Simulation summary

formula & case & method & remark & binding energy to a neighbouring Ru vacancy (positive if they attract) [eV] \\
\hline
Ga_Ru substitutional defect in amorphous Ru$_{72}$B$_{28}$ & sample mean, one value per site & PBEsol on r2SCAN geometries & not checked against measurements; a learned potential made the glass; some hops differ from the host atom's; sites were chosen for an easy hop of the host's atom & 0.29 \\
La on Ru's site in amorphous Ru70Ta30 & mean over sites & RPBE on r2SCAN geometries & not checked against measurements; a learned potential made the glass; some hops differ from the host atom's; only 1 site gave a value; sites were chosen for an easy hop of the host's atom & 2.36 \\